DFT results

Crystal	Space group	Method	Remark	Bulk modulus B [GPa]
Al₂Si₂O₇	C2/m, No. 12	MACE-MPA-0+D3(BJ) (machine-learned potential)	-	183
Ru₂NiAl₂	I4mm, No. 107	GGA-PBEsol	-	217
Zr₅BN₄	I4/m, No. 87	PET-MAD-S 1.6 (machine-learned potential)	-	221
VPd	P4/mmm, No. 123	GGA-PBEsol	-	222
Sc₃ZnO	Pm3̄m, No. 221	GGA-PBEsol	-	110
W8Cr	I4/mmm	PET-OMat-S (machine-learned potential)	-	285
CrMo₂Co₅	Cmmm, No. 65	r²SCAN	doubtful	167
IrZn₂Ge	P6₃/mmc, No. 194	MACE-MPA-0 (machine-learned potential)	-	139
BeSb₂	C2/c, No. 15	GGA-PBEsol	-	56
ScIn₂Ga₃N₆	P3m1, No. 156	MACE-MPA-0 (machine-learned potential)	-	117
Ca₂Ir₄InGe₃	P4̄m2, No. 115	PET-OMAD-S (machine-learned potential)	-	134
Ag₃Sn	P6₃/mmc, No. 194	r²SCAN	-	88
L12 Fe₃Ga	-	r²SCAN	-	170
Mg2Zn3STe4	R3m	PET-OMat-S+D3(BJ) (machine-learned potential)	-	47
Fe₂Pt₃Ni	P4/mmm, No. 123	PET-OMat-S (machine-learned potential)	-	172
Ga₆N₅P	R3, No. 146	PET-OMat-S+D3(BJ) (machine-learned potential)	-	146
LaInZnTeSe₂	Pm, No. 6	MACE-MPA-0 (machine-learned potential)	-	18
TaAg₅Pt₃	Imm2, No. 44	EAM (force field)	-	116
Nb₃CoC₄	Pm3̄m, No. 221	GGA-PBEsol	-	310
PbSbO₂I	Cmcm, No. 63	MACE-MPA-0 (machine-learned potential)	-	40
ordered CsI₀.₅Br₁.₅	Cm, No. 8	CAM-B3LYP	-	6
BaRa₃Te₄	Pm3̄m, No. 221	PET-MAD-S 1.6 (machine-learned potential)	-	25
Mg₂Pb₃S₄Se	R3̄m, No. 166	GGA-PBEsol	-	64
Ag₅Sn	R32, No. 155	SevenNet-0 (machine-learned potential)	-	77